First-principles data

With r2SCAN ΔSCF on r2SCAN+rVV10 geometries, we obtain for a Cl atom (in ClMoO2; bonded to Mo) of the adsorbed product of the step MoO2Cl2 → MoO2Cl* + Cl* on bare Si(100), with buckled dimers (p(2×2)) (coverage 0.85 per nm²) (remark: not checked against measurements; the product may have lower forms) an initial-state contribution to the chlorine 2p3/2 chemical shift from chlorine bonded to molybdenum in MoO2Cl2 vapour of -0.55 eV. With HSE06-D3(BJ)//r2SCAN+rVV10, we obtain for the reaction Zr(CF3COO)* + 3 F* → Zr vacancy + ZrF3(CF3COO)(g) at a top Zr atom (originally bonded to 6 F) on (100) surface of β-ZrF4 (lateral cell area of 1.54 nm²) (remark: not checked against measurements) an etch product desorption energy of 3.75 eV.